Simulation summary

monoclinic PtSe2Br2 (C2/m), nanosheet, 1 layer thick / HLE17 / conduction band minimum below the vacuum level: 7.01 eV
trigonal HfSnPtS6 (P312), nanosheet, 1 layer thick / DFT-HSE06 / conduction band minimum below the vacuum level: 4.69 eV
rhombohedral ZrSn2Se6 (R-3), nanosheet, 3L / rVV10 (remark: doubtful: the cells may differ in a second way, such as a distortion that only some of them made, so their differences needn't come from the stated change) / conduction band minimum below the vacuum level: 5.95 eV
orthorhombic BaAg2HfSe4 (I222), (001) slab, thickness t = 4.2 Å / DFT-PBEsol / conduction band minimum below the vacuum level: 3.33 eV
monoclinic AsP3 (Cm), nanosheet, 3L / MVS (remark: doubtful) / conduction band minimum below the vacuum level: 4.92 eV
MgHg4SeTe4 (Imm2), (100) surface, 9.1 Å film / rSCAN / conduction band minimum below the vacuum level: 4.23 eV
orthorhombic CsAc2F7 (Cmmm), (100) slab, thickness t = 15.5 Å / DFT-PBEsol / conduction band minimum below the vacuum level: 1.72 eV
tetragonal FrNa2AsS4 (I-42m), (100) slab, thickness t = 10.8 Å / r2SCAN+D3(BJ) / conduction band minimum below the vacuum level: 3.27 eV
K2HgTe2 (C2/m), (010) surface, 10.6 Å film / HISS / conduction band minimum below the vacuum level: 2.60 eV
trigonal K2CuIrH6 (P-3m1), (11-20) slab, thickness t = 5.6 Å / vdW-DF3-opt1 / conduction band minimum below the vacuum level: 1.91 eV
Ag2Cu3F8 (C2/m), (110) surface, 10.2 Å film / PBEsol+U / conduction band minimum below the vacuum level: 5.47 eV
monoclinic Mg3S2Se (Cc), (010) slab, thickness t = 18.3 Å / SCAN+rVV10 / conduction band minimum below the vacuum level: 2.97 eV